Computed values

[ωB97M-V//r2SCAN+rVV10] β-ZrF4(-111), reaction ZrCl3* + F* + HCl(g) → ZrCl4* + HF(g) at a top Zr atom (originally bonded to 6 F), 1.80 nm² cell (remark: not checked against measurements; a state may be metastable): reaction energy of the ligand's uptake = 0.71 eV
[r2SCAN] Ag (No. 225), suspended (111)-oriented film, 4.98 nm in thickness,, thickness 21 ML, temperature 300 K, current direction [12̄1] (remark: not checked against measurements): width-normalized ballistic conductance at ΔEF = -0.2 eV = 53.1 G₀/nm, width-normalized ballistic conductance at ΔEF = -0.1 eV = 53.3 G₀/nm, width-normalized ballistic conductance at ΔEF = +0.1 eV = 54.1 G₀/nm, width-normalized ballistic conductance at ΔEF = +0.2 eV = 54.4 G₀/nm
[optB88-vdW//rev-vdW-DF2] reaction Ni(CH3CH(CH2)NCHCHNCH(CH3)CH3)* → Ni* + CH3CH(CH2)NCHCHNCH(CH3)CH3* on Ni-terminated δ-Ni2Si(100) (axes b < a < c) (remark: this method puts whole depositions too far uphill): energy of reaction with all species adsorbed separately = 0.02 eV
[HSE06] F dopant at the O site of amorphous In-Ga-O with cation ratio In:Ga = 3:1, 3-site average, replaced O surrounded by 1 In and 2 Ga (remark: a learned potential made the glass; not checked against measurements): reaction energy for filling the oxygen vacancy with ½F₂ (charge state +2 → +1, Fermi level at the CBM, negative if favorable) = -3.85 eV
[HSE06] substitutional defect C_Se in an unsupported 1T-HfSe₂ sheet one monolayer thick (remark: depends on the cell's size; a lower bound, as the guest's own compounds aren't counted; not checked against measurements): E_form (neutral), Hf-rich, C from graphite = 2.40 eV, E_form (neutral), Se-rich, C from graphite = 4.73 eV
[r2SCAN+rVV10] HfCl4 adsorbed on α-cristobalite SiO2(101) with 2.4 OSiMe3 and 2.4 OH per nm², coverage 0.61 per nm², intact (remark: distant slab atoms move, so it may depend on the cell's size; one of several forms of this termination): shortest Hf(adsorbate)-O(surface) bond length = 2.27 angstrom, shortest O-H···Cl hydrogen bond length, from surface H to acceptor Cl = 2.36 angstrom, largest change in Hf–Cl bond distance upon adsorption = 0.098 angstrom
[rev-vdW-DF2] elementary step CH₃CCHC(CH₂)O* → CH₃CCHCCH₂* + O* at the Al/Co-terminated (110) surface of CoAl: breaking C-O bond distance at the TS = 1.75 angstrom, imaginary frequency of the transition state (magnitude, rigid slab) = 420 cm^-1, q_Bader(ads) at the TS = -2.16 e, ZPE difference between transition state and initial state = -0.10 eV
[r2SCAN] monoclinic HfO2 (P21/c), Si on Hf's site, charge 0, C1 symmetry, local vibrational mode: the highest of 2, mainly a stretch of O-Si: squared amplitude of the normalised mass-weighted eigenvector on one O atom at a distance of 1.64 Å from the defect Si = 0.74, proportion of the vibrational mode's kinetic energy localised on the silicon of the defect = 0.17, squared amplitude of the normalised mass-weighted eigenvector on one O atom at a distance of 1.72 Å from the defect Si = 0.04
[detailed balance with unit sticking on optB88-vdW//rev-vdW-DF2] NHNH on Ni(111) (remark: the same calculation in rev-vdW-DF2 missed its lab check on binding energies): log10 of the rate constant for desorption in s⁻¹ at 200 °C = -1.7, log10 of the rate constant for desorption in s⁻¹ at 300 °C = 1.6, log10 of the rate constant for desorption in s⁻¹ at 400 °C = 3.9
[r2SCAN] tantalum arsenide (TaAs) (No. 109), unsupported nanowire of diameter 0.95 nm with its axis along [110], made, 20 atoms per unit cell, composition Ta₁₀As₁₀, T = 300 K, transport along the wire axis (remark: not checked against measurements; partly reconstructed from the ideal cut): G_ball (ΔEF = -0.2 eV) = 2.00 G₀, G_ball (ΔEF = -0.1 eV) = 2.09 G₀, G_ball (ΔEF = +0.1 eV) = 1.95 G₀, G_ball (ΔEF = +0.2 eV) = 1.59 G₀
[HSE06] Sc-substituted wurtzite ZnO (cation-site fraction 4.17%) with compensating cation vacancies (cation-site fraction 2.08%), zero external stress, random alloy modelled by one Zn₄₅Sc₂O₄₈ SQS (remark: this method missed its lab check): computed band gap (counting any defect levels) = 2.4 eV
[PBEsol] rocksalt TaC, Ti_{Ta} center (remark: not checked against measurements): elastic dipole P, with Pij = P δij (positive for expansion of the host) = -3.9 eV